CdSnS₃ (space group R-3) by DFT-PBE => calculated band gap 0.3 eV
CsCl, (110) film, about 8 Å thick, with Rb for the outermost Cs by PBE0@PBE => electron affinity 0.7 eV
(001)-oriented ordered Ge₀.₅Si₀.₅O₂ surface (space group P2₁/c), slab thickness = 9.4 Å by revPBE+D3(BJ) => calculated band gap 2.6 eV
orthorhombic NaO4Cl (space group Cmcm), neutral Cl vacancy, 36-atom cell by DFT-PBE => net spin moment of the cell 3 μB, largest spin moment on one atom 0.502 μB
(001)-oriented Al₂Si₂O₇ surface (space group C2/c), slab thickness = 13.2 Å by DFT-PBE (remark: doubtful: it includes the strain energy of another functional's geometry) => surface energy 1.4 J/m²
Ga3PAs2 (space group P3m1), neutral Ga vacancy (next to 1 As and 3 P), under +0.5% of biaxial strain in the (0001) plane ({111} on the underlying cubic axes), 24-atom cell, from the pure elements by DFT-PBE (remark: doubtful) => formation energy 3.7 eV
Cd2Al5 (space group I4/mmm) by PET-OMat-S (machine-learned potential) => elastic constant C11 89.54 GPa, elastic constant C12 58.03 GPa, elastic constant C13 42.73 GPa, elastic constant C33 92.51 GPa, elastic constant C44 -6.49 GPa
(001)-oriented CoNiGeSi surface (space group P2₁), slab thickness = 4.6 Å by DFT (LDA) (remark: doubtful: it includes the strain energy of another functional's geometry) => surface energy 1.7 J/m²
La₆In₂CO (space group P4/mmm), Ba(La) center (next to 2 C), 16.7% Ba doping by DFT-PBEsol => density of states within about 0.4 eV of the Fermi level 0.690 states/eV per atom
(010)-oriented InGa₃As₃Sb surface (space group Cm), slab thickness = 10.4 Å by DFT-PBEsol => mean distance to the nearest neighbour 2.493 Å, distance between the film's outermost nuclei 9.210 Å, shortest distance between two atoms 2.413 Å
In₄Ga₂P₃Sb₃ (space group Pmm2) by DFT-PBEsol => formation energy -0.1 eV per atom
(10-10)-oriented α-sodium disulfide surface, slab thickness = 17.5 Å by PBE+D3(BJ) => electron affinity 3.6 eV